Calculated properties

| Formula | System | Functional | Remark | Result |
|---|---|---|---|---|
| amorphous phase of GeS2 | one CO2 molecule | transition-state theory on PBE0-D3(BJ) on r2SCAN+rVV10 geometries | not checked against measurements; a learned potential made the glass; may hold only below about 10^5 Pa; uncertain by an order of magnitude or more; a real film may be far more permeable; in some cells the barrier is only a lower bound for its path | log10 of the permeation coefficient in mol/(m·s·Pa) (low-pressure limit, 25 °C, median of 5 cells) -20.4 |
| amorphous phase of GeSe2 | one NH3 molecule | transition-state theory on r2SCAN+rVV10 | not checked against measurements; a learned potential made the glass; uncertain by an order of magnitude or more; a real film may be far more permeable; in some cells a lower path may be missing, or the top is approximate, as no saddle converged, or one of the path's saddles is unconfirmed, so the barrier may be too low | log10 of the permeation coefficient in mol/(m·s·Pa) (low-pressure limit, 200 °C, median of 5 cells) -18.3; log10 of the permeation coefficient in mol/(m·s·Pa) (low-pressure limit, 400 °C, median of 5 cells) -17.2 |
| Si-rich a-SiN:H with 13 at.% H (Si52N56H16 model) | one NH3 molecule, one amorphous cell, at the diffusion path's bottleneck, nearest atom 1.57 Å from its center in the gas-free matrix, minimum penetrant–matrix distance H–H 1.31 Å | transition-state theory on r2SCAN+rVV10 | not checked against measurements; the glass is a bond-switching model; bonds of the glass change; may hold only below about 10^5 Pa; for the intact gas, which may also react with the glass; the gas only turns or shifts at the saddle; a lower path may be missing; uncertain by an order of magnitude or more; a real film may be far more permeable | log10 P at 25 °C for that cell (dilute-gas permeability P in mol/(m·s·Pa)) -72.6 |
| amorphous TiO2 | one triplet O2 molecule, at one cell's bottleneck, in a ring of 4 Ti and 4 O atoms, centred 1.95 Å from the nearest atom of the undisturbed glass, closest contact O to Ti 2.26 Å | transition-state theory on r2SCAN+rVV10 | not checked against measurements; a learned potential made the glass; bonds of the glass change; the search can miss sites where the gas takes an electron or reacts; the gas is partly an ion, which semilocal DFT favours; a lower path may be missing; uncertain by an order of magnitude or more; a real film may be far more permeable | log10 P at 25 °C for that cell (dilute-gas permeability P in mol/(m·s·Pa)) -69.8; log10 P at 200 °C for that cell (dilute-gas permeability P in mol/(m·s·Pa)) -49.8; log10 P at 400 °C for that cell (dilute-gas permeability P in mol/(m·s·Pa)) -39.6 |